Computed values

TiRuO$_{3}$ (R-3, no. 148) / r²SCAN / volume 10.4 Å³ per atom
W2CuAl5 (P4/mmm), +0.8% uniaxial strain along [100] / EAM (force field) / volume 16.2 Å³ per atom
Hg2NBr (R3m), at 4 GPa / PET-OMat-S+D3(BJ) (machine-learned potential) / volume 22.3 Å³ per atom
TlH$_{2}$F (P4/mmm, no. 123) / GGA-PBE / volume 17.0 Å³ per atom
TaNbO$_{5}$ (Pm, no. 6) / SevenNet-l3i5 (machine-learned potential) / volume 14.3 Å³ per atom
Ga$_{3}$AlN$_{4}$ (P3m1, no. 156) / PET-OMat-S (machine-learned potential) / volume 11.5 Å³ per atom
AuBiS$_{2}$ (P-6m2, no. 187) / PET-OMAD-S (machine-learned potential) / volume 27.1 Å³ per atom
HfZrTiN3 (P-3m1), P-3m1 order with 0% unlike pairs / GGA-PBEsol / volume 10.8 Å³ per atom